DFT results

[PET-OMAD-S (machine-learned potential)] CuPt-ordered InP0.5As0.5: V/N = 26.8 Å^3/atom
[DFT (PBEsol)] TiVO4 (#65), (100) in-plane biaxial strain of -1.6%: V/N = 9.8 Å^3/atom
[PW91] rutile vanadium(IV) oxide, ε_[001] = +1%, uniaxial: density of states within about 0.2 eV of the Fermi energy = 0.499 states/eV per atom, spin polarisation near the Fermi level = 96.56 %, highest spin moment of any atom = 0.924 μB
[DFT (PBE)] ordered ZnSn0.5Si0.25Ge0.25O3 (#146), at 5 GPa: V/N = 10.2 Å^3/atom
[PET-OMat-S (machine-learned potential)] 3R-calcium disilicide (#166), (0001) in-plane biaxial strain of -1.2%: lowest optical phonon frequency at Γ (imaginary shown as negative) = 155.7 cm-1
[DFT (PBEsol)] SrTiO3 (P4mm): calculated bandgap = 1.89 eV; vs experimental value: SrTiO3 (Pm-3m): band gap 3.2 eV (bulk)
[DFT (PBE)] PtCoPd6 (#166): density of states within about 0.2 eV of the Fermi energy = 1.260 states/eV per atom, spin polarisation near the Fermi level = -22.59 %, highest spin moment of any atom = 2.179 μB
[PBE+U] RbVReO6 (Ima2): V/N = 15.7 Å^3/atom
[GFN1-xTB (tight binding)] TiMo3S8 (#187) (remark: doubtful: it relaxed to a cell whose proportions differ from the given one's by over 8%): calculated bandgap = 0.24 eV
[DFT (PBEsol)] LaVO2S (#123), at 8 GPa (remark: doubtful): net magnetization = 0.08 μB/atom
[DFT (r2SCAN)] La5ScO9 (#8): m_e* = 2.10 m_e
[HSE06@PBE] diarsenic tritelluride, 2D form: calculated bandgap = 0.95 eV